First-principles data

[HSE06] CdZn2Te3 in Cc, Zn vacancy, site 4a at 0.0 0.25 0.5: (0/-2) thermodynamic transition level above the valence band edge = 0.45 eV, (0/-2) thermodynamic transition level below the conduction band edge = 1.56 eV
[HSE06] TaON in C2/m, O on N's site, site 4i at 0.05 0 0.86 (remark: further charges may be stable): (+1/0) thermodynamic transition level above the valence band edge = 3.36 eV, (+1/0) thermodynamic transition level below the conduction band edge = 0.01 eV